First-principles data

The point defect Re_Si in beta-Si3N4 in No. 176 (μ_tot(q = -4) = 1 μB, μ_tot(q = -5) = 2 μB, q = -5 in a metastable atomic configuration) was studied in HISS (remark: one charge is never the lowest (negative U); an unsure charge correction), where its offset ΔQ of the potential energy curve minima for charge states -4 and -5 equals 2.32 amu^½ Å and its largest shift in atomic position between the relaxed -4 and -5 charge states equals 0.29 Å. Interstitial B in monoclinic HfO2 in P21/c (net spin 1 μB at charge -2 and 0 μB at charge -3, in a metastable form at charge -2) was studied in HSE06 (remark: one charge is never the lowest (negative U)), where its offset ΔQ of the potential energy curve minima for charge states -2 and -3 equals 2.71 amu^½ Å and its largest shift in atomic position between the relaxed -2 and -3 charge states equals 0.22 Å. The point defect Be_C in 4H-SiC (at the k site of C, total magnetic moment 2 μ_B for q = 0 and 1 μ_B for q = -1) was studied in r2SCAN (remark: the same atoms are lower as another defect; the spin is unsure), where its offset ΔQ of the potential energy curve minima for charge states 0 and -1 equals 1.05 amu^½ Å and its largest shift in atomic position between the relaxed 0 and -1 charge states equals 0.09 Å. Within HSE06, a vanadium interstitial defect in Si-I (μ_tot(q = +2) = 3 μB, μ_tot(q = +1) = 4 μB) (remark: this level is far from its measurements) is found to have an offset ΔQ of the potential energy curve minima for charge states +2 and +1 of 0.38 amu^½ Å and a largest shift in atomic position between the relaxed +2 and +1 charge states of 0.01 Å. Within DD-r2SCAN, a B_Si-V_O pair in α-quartz SiO2 (μ_tot(q = +1) = 0 μB, μ_tot(q = 0) = 1 μB, q = 0 in a metastable atomic configuration) is found to have an offset ΔQ of the potential energy curve minima for charge states +1 and 0 of 10.51 amu^½ Å and a largest shift in atomic position between the relaxed +1 and 0 charge states of 0.96 Å.